{"compound": "SrTa4O11", "space_group": "#182", "system": "Fe dopant on a Ta site (site 2 of 2), 1 in every 8 substituted", "method": "HSE06", "computed widest gap near the Fermi level [eV]": 1.224, "computed gap between filled and empty levels [eV]": 1.224, "net spin moment of the cell [μB]": 3, "largest spin moment on one atom [μB]": 2.935}
{"compound": "YGe2TaO8", "space_group": "#82", "system": "neutral Ge vacancy defect (site 2 of 2), supercell size: 24 atoms", "method": "vdW-DF-cx", "remark": "doubtful", "computed widest gap near the Fermi level [eV]": 2.608}
{"compound": "VTaO4", "space_group": "#109", "method": "r2SCAN", "computed widest gap near the Fermi level [eV]": 0.474, "computed gap between filled and empty levels [eV]": 0.474}
{"compound": "Cd5HgS6", "space_group": "P2", "method": "PBEsol", "computed widest gap near the Fermi level [eV]": 0.717, "computed gap between filled and empty levels [eV]": 0.717}
{"compound": "Mg2ScBiO6", "space_group": "#146", "system": "Sn dopant on a Bi site, 1 in every 4 substituted", "method": "LC-ωPBE", "remark": "doubtful: the cell isn't fully relaxed", "computed widest gap near the Fermi level [eV]": 5.173, "computed gap between filled and empty levels [eV]": 0.000, "net spin moment of the cell [μB]": 1, "largest spin moment on one atom [μB]": 0.295}
{"compound": "cinnabar-type CdTe", "space_group": "P3121", "system": "Au substituting for Cd, 1 in 12", "method": "HSE06", "computed widest gap near the Fermi level [eV]": 0.845, "computed gap between filled and empty levels [eV]": 0.000, "expt.": "undoped CdTe (zincblende, F-43m): band gap 1.56 eV (300 K)"}
{"compound": "Cu2CoSiO5", "space_group": "#12", "system": "Fe dopant on a Co site, 1 in every 4 substituted", "method": "B3PW91", "remark": "doubtful: the run may have ended in a false, metastable or unconverged electronic or spin state", "computed widest gap near the Fermi level [eV]": 1.418, "net spin moment of the cell [μB]": 13}
{"compound": "Cd3ZnSe4", "space_group": "#38", "system": "neutral Se vacancy defect (next to 2 Cd and 2 Zn), supercell size: 32 atoms", "method": "HSE06", "computed widest gap near the Fermi level [eV]": 1.610, "computed gap between filled and empty levels [eV]": 1.610}
{"compound": "AgC4N3", "space_group": "Ima2", "method": "HSE06", "computed widest gap near the Fermi level [eV]": 4.665, "computed gap between filled and empty levels [eV]": 4.665}
{"compound": "silicon monoarsenide", "system": "nanosheet", "method": "HSE06", "computed widest gap near the Fermi level [eV]": 2.471, "computed gap between filled and empty levels [eV]": 2.471}
{"compound": "CsAgTeS3", "space_group": "P21/c", "system": "Cd substituting for Ag, 1 in 4", "method": "HSE06", "remark": "doubtful", "computed widest gap near the Fermi level [eV]": 1.790, "net spin moment of the cell [μB]": 1, "expt.": "undoped CsAgTeS3 (β-KAgTeS3 type): band gap 2.4 eV"}
{"compound": "barium tungsten oxide", "space_group": "#15", "system": "Ge dopant on an O site, 1 in every 16 substituted", "method": "DD-RSH-CAM", "remark": "doubtful", "computed widest gap near the Fermi level [eV]": 3.118}
{"compound": "Hf2Zr2S7Se", "space_group": "P3m1", "method": "r2SCAN+D3(BJ)", "computed widest gap near the Fermi level [eV]": 0.786, "computed gap between filled and empty levels [eV]": 0.786}
{"compound": "Ga4AlP4As", "space_group": "I-4", "system": "neutral F interstitial, 30-atom cell", "method": "HSE06", "computed widest gap near the Fermi level [eV]": 2.259, "computed gap between filled and empty levels [eV]": 0.000}
{"compound": "InGa4Al2As7", "space_group": "#160", "system": "neutral Ga vacancy defect (site 3 of 4), supercell size: 42 atoms", "method": "PBE0", "remark": "doubtful: the run may have ended in a false, metastable or unconverged electronic or spin state", "computed widest gap near the Fermi level [eV]": 0.331, "computed gap between filled and empty levels [eV]": 0.000, "net spin moment of the cell [μB]": 0.000, "largest spin moment on one atom [μB]": 0.196}
{"compound": "Cs2Hg3Se4", "space_group": "#12", "system": "Bi dopant on a Hg site (next to 4 Se), 1 in every 12 substituted", "method": "HSE06", "computed widest gap near the Fermi level [eV]": 1.932, "computed gap between filled and empty levels [eV]": 0.000, "expt.": "undoped Cs2Hg3Se4 (Ibam): band gap 2.6 eV"}
{"compound": "K2NiF4-type Ca2SiO4", "space_group": "I4/mmm", "system": "Ru substituting for Si, 1 in 5", "method": "HSE12", "remark": "doubtful", "computed widest gap near the Fermi level [eV]": 2.628}
{"compound": "Cs3KAu2P2", "space_group": "#6", "system": "neutral P vacancy defect (site 1 of 2), supercell size: 32 atoms", "method": "HSE06", "remark": "doubtful: the moment doesn't fit the electron count, so bands are partly filled on this k-mesh", "computed widest gap near the Fermi level [eV]": 1.099, "computed gap between filled and empty levels [eV]": 0.000, "net spin moment of the cell [μB]": 0.764, "largest spin moment on one atom [μB]": 0.018}
{"compound": "Hf2Sn2S5Se3", "space_group": "#156", "method": "HSE06+D3(BJ)", "computed widest gap near the Fermi level [eV]": 1.317, "computed gap between filled and empty levels [eV]": 1.317}
{"compound": "Na2SnBr4", "space_group": "#65", "method": "r2SCAN0", "computed widest gap near the Fermi level [eV]": 4.255, "computed gap between filled and empty levels [eV]": 4.255}
{"compound": "YLuN2", "space_group": "#164", "system": "S dopant on a N site (next to 6 Y), with 16.7% sulfur", "method": "HSE06", "computed widest gap near the Fermi level [eV]": 1.012, "computed gap between filled and empty levels [eV]": 0.000}
{"compound": "In3Ga3PAs5", "space_group": "#6", "system": "Zn dopant on an In site (next to 2 As and 2 P), 1 in every 6 substituted", "method": "HSE06", "computed widest gap near the Fermi level [eV]": 0.942, "computed gap between filled and empty levels [eV]": 0.000}
{"compound": "AgTl2CrCl6", "space_group": "#12", "system": "Cd dopant on a Tl site, 1 in every 8 substituted", "method": "PBEsol", "computed widest gap near the Fermi level [eV]": 0.770, "computed gap between filled and empty levels [eV]": 0.000}
{"compound": "Al2TeSe", "space_group": "#156", "system": "Zn dopant on an Al site (site 2 of 4), 1 in every 16 substituted", "method": "DD-PBE0", "computed widest gap near the Fermi level [eV]": 0.942, "computed gap between filled and empty levels [eV]": 0.000}